Simulation summary

TaVCo6 (P-6m2), under an applied pressure of 4 GPa
functional: DFT-r2SCAN
electronic density of states near the Fermi level (within about 0.2 eV): 0.787 states/eV per atom

AgCu5Sn2 (Pm), -1.5% axial strain in the [100] direction
functional: DFT (LDA)
electronic density of states near the Fermi level (within about 0.2 eV): 0.255 states/eV per atom
strain energy Es: 0.558 meV per atom
σ (uniaxial, tension positive): -0.870 GPa

copper(II) selenide (P63mc)
functional: DFT (LDA)
electronic density of states near the Fermi level (within about 0.2 eV): 0.665 states/eV per atom
avg. Fermi velocity vF: 5.294 10⁵ m/s
relative energy E_rel (reference: P63/mmc structure): 0.64 meV per atom

BaZn2P2 (I4/mmm)
functional: PW91
remark: doubtful
electronic density of states near the Fermi level (within about 0.2 eV): 0.035 states/eV per atom

vanadium nitride (P63/mmc), ε_biax = +1% in the (0001) plane
functional: RPBE
electronic density of states near the Fermi level (within about 0.2 eV): 0.402 states/eV per atom
avg. Fermi velocity vF: 2.856 10⁵ m/s

ZrGa2-type TiAl2, ε_biax = -2.4% in the (001) plane
functional: DFT-PBEsol
electronic density of states near the Fermi level (within about 0.2 eV): 0.411 states/eV per atom
strain energy Es: 13.48 meV per atom
average in-plane stress (σxx + σyy)/2 (tensile > 0): -5.929 GPa

Pt3PdGeSi3 (Pm), ε_biax = +1.5% in the (100) plane
functional: revTPSS
electronic density of states near the Fermi level (within about 0.2 eV): 0.268 states/eV per atom

SrPbRu2O6 (I-42m)
functional: RPBE
electronic density of states near the Fermi level (within about 0.2 eV): 0.493 states/eV per atom
spin polarization ratio near the Fermi energy: -30.39 %
largest on-site spin moment: 1.177 μ_B

WVS4 (P-6m2), -0.5% uniaxial strain along [1-100]
functional: DFT-PBE
electronic density of states near the Fermi level (within about 0.2 eV): 0.280 states/eV per atom
spin polarization ratio near the Fermi energy: -39.67 %
largest on-site spin moment: 0.799 μ_B

YAg2P2 (I4/mmm)
functional: DFT-r2SCAN
electronic density of states near the Fermi level (within about 0.2 eV): 0.379 states/eV per atom

Ti2CGe MAX phase (P63/mmc), +2% uniaxial strain along [0001]
functional: DFT-PBEsol
remark: doubtful
electronic density of states near the Fermi level (within about 0.2 eV): 0.390 states/eV per atom

SnSSe (P63mc)
functional: DFT (LDA)
electronic density of states near the Fermi level (within about 0.2 eV): 0.370 states/eV per atom

Nb2CN (R-3m), ε_biax = +1.5% in the (10-10) plane
functional: BLYP
electronic density of states near the Fermi level (within about 0.2 eV): 0.319 states/eV per atom
avg. Fermi velocity vF: 6.942 10⁵ m/s

InAl3C3 (P-6m2), with the lattice vectors of InGa3C3
functional: DFT-PBE
electronic density of states near the Fermi level (within about 0.2 eV): 0.301 states/eV per atom

Pd5CoSi2Ge (Amm2), -2% axial strain in the [100] direction
functional: DFT-PBEsol
electronic density of states near the Fermi level (within about 0.2 eV): 0.455 states/eV per atom
strain energy Es: 1.164 meV per atom
σ (uniaxial, tension positive): -1.161 GPa

RuO2 (P42/mnm), +1% uniaxial strain along [001], other dimensions held
functional: DFT-PBEsol
electronic density of states near the Fermi level (within about 0.2 eV): 0.557 states/eV per atom
strain energy Es: 1.801 meV per atom
σ (uniaxial, tension positive): 5.661 GPa